Computed values

When PdPtTi2Si4 (Pm, monoclinic) (-2.4% biaxial strain in the (100) plane) is calculated with rVV10, the density of states within about 0.2 eV of the Fermi energy is 0.514 states/eV per atom, the total energy per atom referenced to zero strain is 4.956 meV per atom and the half-trace of the in-plane stress tensor (compression negative) is -2.231 GPa.
We ran DFT-PBEsol on InCuAgCo3 (P3m1, trigonal) and found that its density of states within about 0.2 eV of the Fermi energy is 1.441 states/eV per atom, its spin polarization near EF is -66.86 % and its largest local spin magnetic moment μ_spin is 1.338 μ_B.
When Mo2NbCrC2 (P3m1, trigonal) (on the lattice of TaNbMo2C2) is calculated with DFT-PBEsol, the density of states within about 0.2 eV of the Fermi energy is 0.606 states/eV per atom, the isotropically averaged Drude plasma energy is 4.306 eV, the in-plane Drude plasma frequency is 4.479 eV, the c-axis Drude plasma frequency is 3.938 eV, the (ρλ)_avg over directions is 11.11 10⁻¹⁶ Ω m² and the ρλ perpendicular to the c-axis is 9.706 10⁻¹⁶ Ω m².
When Ni2CaP2 (I4/mmm, tetragonal) (+3.6% uniaxial strain along [001], other dimensions held) is calculated with DFT-PBE, the density of states within about 0.2 eV of the Fermi energy is 0.474 states/eV per atom, the total energy per atom referenced to zero strain is 10.68 meV per atom and the uniaxial stress σ (positive in tension) is 5.954 GPa.
We ran DFT-PBEsol on GaMn3N (Pm-3m, cubic) (+1.6% biaxial strain in the (001) plane) and found that its density of states within about 0.2 eV of the Fermi energy is 0.701 states/eV per atom, its spin polarization near EF is -29.03 %, its largest local spin magnetic moment μ_spin is 1.047 μ_B, its total energy per atom referenced to zero strain is 9.015 meV per atom and its half-trace of the in-plane stress tensor (compression negative) is 8.533 GPa. In experiments on unstrained GaMn3N (cubic, Pm-3m), the ordered moment is 2.34 μB (for Mn, 4.2 K).
We ran DFT-PBEsol on InV2C (P6_3/mmc, hexagonal) and found that its density of states within about 0.2 eV of the Fermi energy is 0.620 states/eV per atom.
When Ni3Sn-type La3Al (P63/mmc) is calculated with DFT-r2SCAN, the density of states within about 0.2 eV of the Fermi energy is 1.108 states/eV per atom.
When TiGe (P6_3/mmc, hexagonal) is calculated with DFT-PBE, the density of states within about 0.2 eV of the Fermi energy is 0.293 states/eV per atom and the average Fermi velocity is 3.001 10⁵ m/s.
We ran DFT-PBEsol on ZnSnPbS3 (I4mm, tetragonal) (remark: doubtful) and found that its density of states within about 0.2 eV of the Fermi energy is 0.061 states/eV per atom.
We ran DFT-PBEsol on FeCoSn2 (P21) and found that its density of states within about 0.2 eV of the Fermi energy is 0.677 states/eV per atom, its spin polarization near EF is -48.64 % and its largest local spin magnetic moment μ_spin is 1.402 μ_B.
We ran PBE+rVV10L on Al4Se3Te3 (P2/m) and found that its density of states within about 0.2 eV of the Fermi energy is 0.187 states/eV per atom.
When Cu2NF (P-4m2, tetragonal) is calculated with PBE+D3(BJ), the density of states within about 0.2 eV of the Fermi energy is 0.325 states/eV per atom and the average Fermi velocity is 3.480 10⁵ m/s.